First-principles data

When Pd substituting for Ag in Ni4AgIn in F-43m (1 in 4) is calculated with DFT (PBEsol) (remark: not the ground state; doubtful), the density of electronic states g(E) within roughly 0.4 eV on either side of the Fermi level is 1.055 states/eV per atom.
When gallium replacing cobalt (Ga_Co) (site 1 of 2) in FeCo₆Ge in P6̄m2 (1 of 18 replaced) is calculated with SOGGA11, the density of electronic states g(E) within roughly 0.4 eV on either side of the Fermi level is 1.393 states/eV per atom, the spin polarization near the Fermi level is -24.37 %, the net spin magnetization integrated over the cell is 26.17 μ_B and the largest local magnetic moment (spin contribution) is 2.270 μ_B.
We ran r2SCAN meta-GGA on HfIn7Bi8 in C2 (far pair) and found that its density of electronic states g(E) within roughly 0.4 eV on either side of the Fermi level is 0.445 states/eV per atom.
When In substituting for Pd in PdNiGe in P4/nmm (12.5% In) is calculated with MGGAC, the density of electronic states g(E) within roughly 0.4 eV on either side of the Fermi level is 0.387 states/eV per atom.
When Pt₃Ag₃Te₈ in R3̄m is calculated with HSE06 hybrid DFT, the density of electronic states g(E) within roughly 0.4 eV on either side of the Fermi level is 0.373 states/eV per atom.
We ran optB88-vdW on a neutral Li vacancy in layered LiMoO2 in R-3m (28-atom cell) (remark: doubtful: a reported test of magnetic order or of stability may not show what is said of it) and found that its density of electronic states g(E) within roughly 0.4 eV on either side of the Fermi level is 0.345 states/eV per atom.
When a neutral indium vacancy defect (Vac_In) in Mg₃Rh₂PdIn₃ in P6̄2m (27 atoms/cell) is calculated with DFT (PBEsol), the density of electronic states g(E) within roughly 0.4 eV on either side of the Fermi level is 0.464 states/eV per atom.
We ran HSE06 hybrid DFT on Ti₅NbC₂N₄ in P3m1 and found that its density of electronic states g(E) within roughly 0.4 eV on either side of the Fermi level is 0.264 states/eV per atom.
When arsenic replacing germanium (As_Ge) (site 3 of 3) in ScMn₆Ge₆ in P6/mmm (1 of 18 replaced) is calculated with HSE03, the density of electronic states g(E) within roughly 0.4 eV on either side of the Fermi level is 0.463 states/eV per atom, the spin polarization near the Fermi level is -35.28 %, the net spin magnetization integrated over the cell is 52.74 μ_B and the largest local magnetic moment (spin contribution) is 3.347 μ_B.
We ran mBEEF on PdAl₅ in I4/mcm and found that its density of electronic states g(E) within roughly 0.4 eV on either side of the Fermi level is 0.252 states/eV per atom.
When Al substituting for In (site 1 of 2) in In3Te4 in R-3m (1 in 12) is calculated with vdW-DF-C09 (remark: doubtful), the density of electronic states g(E) within roughly 0.4 eV on either side of the Fermi level is 0.262 states/eV per atom.
When fluorine replacing carbon (F_C) (site 3 of 3) in Ta₄Cr₃C₇ in R3 (7.14% F doping) is calculated with HSE12, the density of electronic states g(E) within roughly 0.4 eV on either side of the Fermi level is 0.151 states/eV per atom, the spin polarization near the Fermi level is -21.24 %, the net spin magnetization integrated over the cell is 14.86 μ_B and the largest local magnetic moment (spin contribution) is 2.627 μ_B.